cadmium thiogallate (CdGa<sub>2</sub>S<sub>4</sub>); LMBJ; calculated band-gap energy: 3.56 eV; vs measured: band gap = 3.44 eV (defect chalcopyrite, 298 K)
Nb<sub>2</sub>FePtSn<sub>2</sub> (I-42d), (100) in-plane biaxial strain of -3%; r2SCAN (remark: without LO-TO splitting); highest phonon wavenumber at q = 0 (without LO–TO splitting): 290 1/cm
Ta<sub>4</sub>InGeN<sub>2</sub> (P-6m2); PBEsol (remark: without LO-TO splitting); highest phonon wavenumber at q = 0 (without LO–TO splitting): 562 1/cm
ordered Mg<sub>0.5</sub>Cd<sub>0.5</sub>Te (P-4m2), (001) in-plane biaxial strain of +2.4%; PBEsol on HSE06 bands with spin–orbit coupling (remark: doubtful); direction-averaged μ<sub>e</sub> at 300 K: 530.2 cm² V⁻¹ s⁻¹; average electron mobility μ<sub>e</sub> parallel to the strain plane at 300 K: 543.4 cm² V⁻¹ s⁻¹; out-of-plane electron mobility at 300 K under in-plane strain: 503.8 cm² V⁻¹ s⁻¹; orientation-averaged mobility of holes at 300 K: 56.18 cm² V⁻¹ s⁻¹; average hole mobility in the strained plane at 300 K: 48.70 cm² V⁻¹ s⁻¹; hole drift mobility perpendicular to the plane of strain (T = 300 K): 71.13 cm² V⁻¹ s⁻¹
CsCuCdS<sub>2</sub> (Cmme); PBEsol; cell volume per atom: 26.1 Å³/atom
MgTiCu<sub>4</sub> (F-43m), in the unit cell of MgHfCu<sub>4</sub>; PET-MAD-S 1.6 (machine-learned potential); lowest ω<sub>opt</sub>(Γ) (< 0 if imaginary): 97.49 1/cm
Ni4Al3Ge (Im-3m); PBEsol; density of states N(E) averaged over approximately E<sub>F</sub> ± 0.4 eV: 0.372 states/eV per atom; Voigt–Reuss–Hill shear modulus: 66.20 GPa; Hill Young's modulus E<sub>H</sub>: 176.5 GPa; highest Γ-point phonon frequency of the simulation cell: 354.4 1/cm; mixing energy relative to NiAl and NiGe in the Pm-3m structure: -19.69 meV/atom; Hill-averaged Poisson ratio: 0.333
ZrPd<sub>3</sub>Si<sub>2</sub> (P6/mmm); HSE06; E<sub>f</sub>: -0.67 eV atom⁻¹